Computed values

ωB97M-V without VV10//ωB97X-D3(BJ) predicts that gaseous MoCl5(SH) (name: pentachloro(sulfanyl)molybdenum) has a μ of 2.10 D.
optB88-vdW//r2SCAN+rVV10 gives the reaction MoOCl4 → MoOCl3* + Cl* at a full inhibitor layer of ethanol (bound by EtOH → C2H5O* + ½ H2; 5.9 per nm²), less one molecule per cell, on bare Mo(110) surface (in-plane cell area 1.54 nm²) (remark: not checked against measurements; other bonds change too; the inhibitors move aside, over an unknown barrier; the reference layer relaxed to a lower form) an E(adsorbed products) − E(separated reactants) of -4.27 eV.
HSE06 predicts that a substitutional lanthanum impurity at the lithium site in ferroelectric lithium niobate has a zero-phonon line energy E_ZPL for capture of a hole by the defect with charge +1 of 4.35 eV, a structural relaxation energy after a defect of charge +1 captures a hole of 0.46 eV, an average phonon energy ⟨ħω⟩ for hole trapping at a defect of charge +1 of 61 meV, a lower bound on the electron–phonon coupling strength (Huang–Rhys S) for hole capture at defect charge +1 of 7.7, a classical barrier height E_b for nonradiative h⁺ capture at q = +1 of 8.13 eV and an emission maximum assuming radiative hole capture by a center of charge +1 of 3.89 eV.
a collision-limit estimate on PBE0-D3(BJ) gives the gas-phase reaction InCl2(NHtBu) → InCl2 + NHtBu (remark: not checked against measurements) an upper-bound log10 k(p→∞) at 200 °C, with k in s⁻¹ of -8.2, an upper-bound log10 k(p→∞) at 300 °C, with k in s⁻¹ of -3.3 and an upper-bound log10 k(p→∞) at 400 °C, with k in s⁻¹ of 0.1.
HSE06-D3//r2SCAN+rVV10 predicts that O₂ adsorbed on the fluorinated α-Al₂O₃(0001) surface with a bridging F density of 15.3 nm⁻² (adsorbed as the whole molecule, 0.73 per square nanometre) (remark: not checked against measurements) has an adsorbate binding energy E_b (more negative = stronger binding) of -0.10 eV.
RPBE//rev-vdW-DF2 gives the reaction Ni(CH2CHCH2)2(g) + SiH3N(CH3)2(g) → NiSi(s) + 2 CH3CHCH2(g) + HN(CH3)2(g) (remark: this method missed its lab check, putting depositions too far uphill) a reaction energy without zero-point or thermal corrections of -2.56 eV, a ΔG_rxn (200 °C, each gas at 1 bar) of -3.10 eV, a ΔG_rxn (300 °C, each gas at 1 bar) of -3.25 eV and a ΔG_rxn (400 °C, each gas at 1 bar) of -3.40 eV.
r2SCAN+rVV10 gives a free-standing (111) slab of polar orthorhombic (Pca21) ZrO₂ with 5 cation layers (polar axis ∥ c, adsorbate-free) (remark: the same calculation in HSE06 missed its lab check; the k-mesh can miss a band edge) an ionisation energy from the bulk band edge (polarisation's positive face) of 6.72 eV and an E_vac − E_VBM(bulk) at the negative polar surface of 8.16 eV.
r2SCAN gives the Al-enriched APB on (1 1 1) with fault vector 1/2[1 -1 1] in CsCl-type NiAl a maximum interstitial hole radius, hole centre to nearest atom centre of 1.67 Å.
scalar-relativistic ωB97M-V gives an isolated pair of neutral Ni and Lu atoms (lowest electronic state found, head-on collision, by centre-of-mass energy) (remark: not checked against measurements) a distance of closest approach r_0 at E = 1 eV of 1.720 Å, a distance of closest approach r_0 at E = 3 eV of 1.630 Å, a distance of closest approach r_0 at E = 10 eV of 1.467 Å, a distance of closest approach r_0 at E = 30 eV of 1.278 Å, a distance of closest approach r_0 at E = 100 eV of 1.048 Å and a distance of closest approach r_0 at E = 300 eV of 0.842 Å.
r2SCAN-D4//ωB97X-D3(BJ) predicts that the reaction AlH(CF₃)(g) + e⁻ → AlH⁺(g) + CF₃⁻(g) + e⁻ (remark: not checked against measurements) has a 0 K thermochemical limit for the reaction of 8.50 eV.
rev-vdW-DF2 gives CH₃CCHC(CH₂)O* dissociation into CH₃CCHCCH₂* + O* on ScSi(010) (Sc/Si termination, c < a < b setting) (remark: not checked against measurements; the program warned about an electronic state) a reaction energy E_rxn, non-interacting separate adsorbates of -0.49 eV.
r2SCAN+rVV10 gives Y,Si-codoped polar orthorhombic (Pca2_1) HfO₂ with Y on 12.5% and Si on 6.25% of the cation sites and compensating vacancies on 3.12% of the O sites (mechanically free, single Hf₂₆Y₄Si₂O₆₂ SQS, monodomain, long axis as 1, polarization as 3, sign of P taken from the fluorite reference) (remark: not checked against measurements; the polar phase is strongly distorted) a d31 of -6.6 pm/V, a d32 of -2.3 pm/V, a d15 of -1.3 pm/V and a d24 of 10.0 pm/V.
ωB97X-D3(BJ) gives gaseous TiCl4(PMe3) (name: tetrachloro(trimethylphosphine)titanium) a zero-point energy of 3.312 eV.
rev-vdW-DF2 predicts that Hf(NMe2)4 adsorbed on bare Ta(110) (coverage 0.81 per nm², intact) has a shortest interfacial N-Ta bond, adsorbate N to substrate Ta of 2.27 Å.
r2SCAN molecular dynamics gives the recoil ejection of Re from the surface of bare Re(0001) surface (kick along the outward normal to the Re atom, which has 9 Re-Re bonds to the surface and is outermost, 0.79 nm² cell at 0 K) (remark: this method missed its lab check on differences between elements' cohesive energies) an energy threshold for recoil-induced ejection (E_thr) of 11.0 eV and a threshold recoil energy as a multiple of the removal energy without relaxation of 1.06.
r2SCAN gives a Zn atom (bonded to 4 O; to 5 O without the defect; 2.59 Å from the defect) at an O vacancy holding one H (charge +1; as H on metal; the missing O was bonded to 1 In and 3 Zn; nearest metals Zn at 1.8 Å, Zn at 2.0 Å, In at 2.2 Å, Zn at 2.6 Å and Ga at 3.3 Å) in InGaZnO₄ in the amorphous state (remark: such values missed their lab check; a learned potential made the glass; the sign means little, as η is near 1) a ⁶⁷Zn quadrupolar coupling constant C_Q of -23.5 MHz and an EFG tensor asymmetry of 0.95.